{"compound": "wurtzite GaN", "space_group": "P63mc", "system": "Ge on Ga's site next to interstitial N, charge +1, spin 1/2, about C1 symmetry, nucleus: Ga with 4 N at 1.91 to 1.94 Å, 2.64 Å from the atom with the most spin", "method": "HSE", "nuclear quadrupole coupling constant (NQCC) of gallium-69 [MHz]": 28.8, "nuclear quadrupole coupling asymmetry η": 0.40, "Voronoi spin population of the atom [electrons]": 0.018, "s-projected spin magnetization within the atom's PAW sphere [electrons]": 0.005, "l = 1 component of the spin population in the atom's PAW sphere [electrons]": 0.015, "d-orbital spin population in the atom's PAW sphere [electrons]": 0.008}
{"compound": "β-gallium(III) oxide", "space_group": "C2/m", "system": "Br incorporated on the O sublattice (Br_O), charge +2, spin 1/2, on the O site with 3 Ga at a mean 1.91 Å, about C1 symmetry, nucleus: Ga with 6 O at 1.90 to 2.08 Å, 2.08 Å from the atom with the most spin", "method": "r2SCAN on HSE06 geometries", "remark": "this charge is never the stable one", "nuclear quadrupole coupling constant (NQCC) of gallium-69 [MHz]": 12.3, "Voronoi spin population of the atom [electrons]": -0.005}
{"compound": "IGZO (InGaZnO4)", "space_group": "P2/m", "system": "Zn–Li complex (Zn_Ga–Li_Zn), Ga and Zn ordered in rows, charge +1, spin 3/2, about C1 symmetry, nucleus: Ga with 5 O at 1.87 to 2.14 Å, 1.91 Å from the atom with the most spin", "method": "PBEsol on HSE06 geometries", "remark": "the sign means little, as η is near 1", "nuclear quadrupole coupling constant (NQCC) of gallium-69 [MHz]": -8.94}
{"compound": "sapphire (aluminum oxide)", "system": "vacancy–Ga complex (V_Al–Ga_Al), charge -2, spin 1/2, about C1 symmetry, nucleus: Ga with 6 O at 1.81 to 2.19 Å, part of the defect, 4.13 Å from the atom with the most spin", "method": "DD-PBE0 on HSE06 geometries", "nuclear quadrupole coupling constant (NQCC) of gallium-69 [MHz]": -18.3, "Voronoi spin population of the atom [electrons]": 0.000}